Calculated properties

## free-standing (010) slab of polar orthorhombic (Pca21) Hf0.5Zr0.5O2 with 6 cation layers, P ∥ c, alternating Hf/Zr planes, 3 H2O(ads)/27 Å² on each face
r²SCAN+rVV10 results
remark: not checked against measurements; some molecules are loosely bound and turn easily; sensitive to the arrangement of H
CN_eff (cation layer 1 from the higher-E_vac side): 6.8
CN_eff (cation layer 2 from the higher-E_vac side): 6.8
CN_eff (cation layer 3 from the higher-E_vac side): 6.8
CN_eff (cation layer 4 from the higher-E_vac side): 6.8
CN_eff (cation layer 5 from the higher-E_vac side): 6.8
CN_eff (cation layer 6 from the higher-E_vac side): 6.8